CH2CHCHCH2 adsorbed on Ru(0001)
functional: rev-vdW-DF2
d_min(C–Ru), adsorbate C to surface Ru: 2.13 Å
d_max(C-C) within the adsorbate: 1.46 Å